compound & case & theory & remark & Hf 4f7/2 core-level shift relative to Hf bonded to 3 N and 5 C in gas-phase HfCp(NMe2)3 [eV] & initial-state part of the Hf 4f7/2 shift (relative to Hf bonded to 3 N and 5 C in gaseous HfCp(NMe2)3) [eV] & final-state (screening) part of the Hf 4f7/2 shift (relative to Hf bonded to 3 N and 5 C in gaseous HfCp(NMe2)3) [eV] \\
\hline
HfO2(-111) (monoclinic, hydroxylated, 2.3 terminal OH nm⁻² + 2.3 bridging OH nm⁻²) & Hf atom (in C7H11HfN; bonded to N and 5 C, and to 4 O of the surface) of the adsorbed product of the step O-H* + O-Hf(C5H5)(NMe2)2* → (O)2Hf(C5H5)(NMe2)* + HNMe2 (earlier: HfCp(NMe2)3 binds at O-H and loses NMe2 as HNMe2), surface coverage 0.76 nm⁻² & r²SCAN ΔSCF on r²SCAN+rVV10 geometries & not checked against measurements; the product may have lower forms; less sure for a transition metal in a compound & 0.39 & 1.19 & -0.80 \\